{"compound": "CsIn5Bi2", "space_group": "P3m1", "method": "BLYP", "remark": "doubtful", "average DOS within approximately ±0.2 eV of the Fermi level [states/eV per atom]": 0.558}
{"compound": "Nb3Ta4", "space_group": "P6/mmm", "method": "r2SCAN meta-GGA", "average DOS within approximately ±0.2 eV of the Fermi level [states/eV per atom]": 0.874}
{"compound": "Mg2AgAl", "space_group": "P63/mmc", "method": "r2SCAN meta-GGA", "average DOS within approximately ±0.2 eV of the Fermi level [states/eV per atom]": 0.240}
{"compound": "IrTiGe", "space_group": "F-43m", "method": "HSE06 hybrid DFT", "average DOS within approximately ±0.2 eV of the Fermi level [states/eV per atom]": 1.194, "average vF [10⁵ m/s]": 2.768}
{"compound": "SnZr2", "space_group": "I4/mmm", "method": "GGA-PBEsol", "average DOS within approximately ±0.2 eV of the Fermi level [states/eV per atom]": 0.803, "average vF [10⁵ m/s]": 2.874, "Voigt–Reuss–Hill shear modulus [GPa]": 46.74, "E_VRH [GPa]": 123.0, "elastic constant C11 [GPa]": 149.6, "elastic constant C12 [GPa]": 117.0}
{"compound": "Ir3TaTi4", "space_group": "I4/mmm", "method": "HSE06 hybrid DFT", "average DOS within approximately ±0.2 eV of the Fermi level [states/eV per atom]": 0.226}
{"compound": "TaYN2", "space_group": "P6_3/mmc", "system": "on the lattice of ScTaN2", "method": "HSE06 hybrid DFT", "average DOS within approximately ±0.2 eV of the Fermi level [states/eV per atom]": 0.018}
{"compound": "Zn2RuSc", "space_group": "I4/mmm", "method": "r2SCAN meta-GGA", "average DOS within approximately ±0.2 eV of the Fermi level [states/eV per atom]": 0.341, "average vF [10⁵ m/s]": 6.420, "ħω_p (directional average) [eV]": 5.077, "unscreened plasma energy in the basal plane [eV]": 5.409, "Drude plasma energy ħω_p along the c axis [eV]": 4.337, "direction-averaged ρλ [10⁻¹⁶ Ω m²]": 12.81}
{"compound": "YZrB4", "space_group": "P6/mmm", "method": "OFR2", "average DOS within approximately ±0.2 eV of the Fermi level [states/eV per atom]": 0.235}
{"compound": "ZnAuLa2Si2", "space_group": "P-6m2", "method": "r2SCAN meta-GGA", "average DOS within approximately ±0.2 eV of the Fermi level [states/eV per atom]": 0.754, "ħω_p (directional average) [eV]": 2.951, "unscreened plasma energy in the basal plane [eV]": 3.528, "direction-averaged ρλ [10⁻¹⁶ Ω m²]": 19.23, "basal-plane ρλ [10⁻¹⁶ Ω m²]": 13.71, "ρ0λ along c [10⁻¹⁶ Ω m²]": 99.27}
{"compound": "CuRu2NbW2", "space_group": "P4mm", "system": "on the lattice of Ta2NbRu2Cu", "method": "optB88-vdW", "average DOS within approximately ±0.2 eV of the Fermi level [states/eV per atom]": 1.127}
{"compound": "ZnNiY2C", "space_group": "P4/mmm", "method": "HSE06 hybrid DFT", "average DOS within approximately ±0.2 eV of the Fermi level [states/eV per atom]": 0.613, "Voigt–Reuss–Hill shear modulus [GPa]": 42.17, "E_VRH [GPa]": 111.1, "elastic constant C11 [GPa]": 187.2, "elastic constant C12 [GPa]": 28.90, "elastic constant C13 [GPa]": 69.84}
{"compound": "Al3ZnTi3Si2", "space_group": "P-62m", "system": "on the lattice of Sc3ZnAl3Si2", "method": "DFT-LDA", "average DOS within approximately ±0.2 eV of the Fermi level [states/eV per atom]": 0.778, "highest spin magnetic moment among all atomic sites [Bohr magnetons]": 0.000}
{"compound": "PtCu", "space_group": "P4/mmm", "method": "GGA-PBEsol", "average DOS within approximately ±0.2 eV of the Fermi level [states/eV per atom]": 1.055, "average vF [10⁵ m/s]": 3.670}
{"compound": "InNi2", "space_group": "Fd-3m", "method": "GGA-PBEsol", "average DOS within approximately ±0.2 eV of the Fermi level [states/eV per atom]": 1.296, "Voigt–Reuss–Hill shear modulus [GPa]": 36.06, "E_VRH [GPa]": 100.5, "elastic constant C11 [GPa]": 200.9, "elastic constant C12 [GPa]": 137.6, "elastic constant C44 [GPa]": 39.32}
{"compound": "CuNi7", "space_group": "Fm-3m", "system": "on the lattice of Ni7Ag", "method": "GGA-PBEsol", "average DOS within approximately ±0.2 eV of the Fermi level [states/eV per atom]": 1.499, "degree of spin polarisation around EF [%]": -75.26, "highest spin magnetic moment among all atomic sites [Bohr magnetons]": 0.629}
{"compound": "L12 Pd3Pt", "space_group": "Pm-3m", "system": "-3% biaxial strain in the (001) plane", "method": "MS-B86bl", "average DOS within approximately ±0.2 eV of the Fermi level [states/eV per atom]": 1.683, "energy difference ΔE with respect to the unstrained lattice [meV per atom]": 17.49, "average in-plane normal stress (+ tensile, − compressive) [GPa]": -6.883}
{"compound": "AlCoRuHf", "space_group": "F-43m", "method": "r²SCAN+SOC", "average DOS within approximately ±0.2 eV of the Fermi level [states/eV per atom]": 0.063}
{"compound": "B33 TiNi", "space_group": "Cmcm", "method": "r2SCAN meta-GGA", "average DOS within approximately ±0.2 eV of the Fermi level [states/eV per atom]": 0.490, "average vF [10⁵ m/s]": 2.742}
{"compound": "TiNiSi2", "space_group": "P4/nmm", "method": "r²SCAN-L", "average DOS within approximately ±0.2 eV of the Fermi level [states/eV per atom]": 0.748}
{"compound": "L12 InAg3", "system": "+3.38% shear strain between [001] and [110]", "method": "HISS", "average DOS within approximately ±0.2 eV of the Fermi level [states/eV per atom]": 0.233, "average vF [10⁵ m/s]": 14.82, "shear stress component [GPa]": 1.859}
{"compound": "ZnPt2Y3", "space_group": "P4/mmm", "system": "on the lattice of Y3Co2Zn", "method": "PBEsol+SOC", "average DOS within approximately ±0.2 eV of the Fermi level [states/eV per atom]": 0.661}
{"compound": "HfVS4", "space_group": "P2/m", "method": "AM05+SOC", "average DOS within approximately ±0.2 eV of the Fermi level [states/eV per atom]": 0.546, "highest spin magnetic moment among all atomic sites [Bohr magnetons]": 1.052, "largest absolute orbital contribution to an atom's magnetic moment [Bohr magnetons]": 0.024}
{"compound": "Nb5Pb3", "space_group": "Cmmm", "method": "HSE06 hybrid DFT", "average DOS within approximately ±0.2 eV of the Fermi level [states/eV per atom]": 0.551}